[rev-vdW-DF2] (101) surface of α-cristobalite SiO2 with 4.9 Q³ silanols/nm², band of the Si-O stretch of O bonded to Hf and Si (mixed with the Hf-O stretch of O bonded to Hf and Si; one mode per cell) at the reacting site before the step O-HfCl3* + HCOOH → O-HfCl2(O2CH)* + HCl (earlier: HfCl4 binds at O-H and loses Cl as HCl), in-plane cell area of 1.6 nm²: average length of the bonds undergoing the stretching vibration = 1.631 angstrom